Cs2Rb2Sc3F13 [P4/mmm, #123] was studied in r2SCAN meta-GGA, where its theoretical band gap equals 4.44 eV. CoF2·2H2O [Imm2] was studied in r2SCAN+U+rVV10, where its energy of formation equals -1.48 eV per atom. ZnAl2Sb2Te [Cm, #8] was studied in HSEsol, where its volume equals 28.6 Å³ per atom. Within r2SCAN meta-GGA, PtSiS [P21, #4] is found to have a theoretical band gap of 1.15 eV. Within GGA-PBE, GaCrS2 [R-3m, #166] is found to have an energy of formation of -0.50 eV per atom. Within RPBE, Co2IO6 [P312, #149] (compare: mixture) is found to have a volume in RPBE of 11.10 Å³ per atom, a formation energy in RPBE of -0.374 eV per atom and a largest moment on an atom in RPBE of 2.50 μB. Pb2CuMoO6 [P-1] was studied in r2SCAN meta-GGA, where its volume equals 17.1 Å³ per atom. Within r2SCAN meta-GGA, LiTaNb [Cmme, #67] is found to have an energy of formation of 0.04 eV per atom.